Simulation summary

Within GGA-PBEsol, FeNi (space group R-3m) (+1% uniaxial strain along [11-20]) is found to have an electronic DOS in a window of about ±0.2 eV centered on the Fermi energy of 0.910 states/eV per atom, an average band velocity magnitude at EF of 3.423 10⁵ m/s, a DOS spin polarization near EF of -47.43 %, a maximum local spin moment of 2.391 Bohr magnetons, an E(ε) − E(0) of 0.596 meV/atom and a uniaxial stress (tension positive) of 1.933 GPa. When unstrained Fe0.5Ni0.5 (alloy, Fm-3m) is measured, the ordered moment is 2.54 μB (single crystal, for Fe, 300 K, disordered, neutron scattering). Ni3Te2 (space group P21/m) (+0.5% biaxial strain in the (001) plane) was studied in rSCAN, where its electronic DOS in a window of about ±0.2 eV centered on the Fermi energy equals 0.765 states/eV per atom.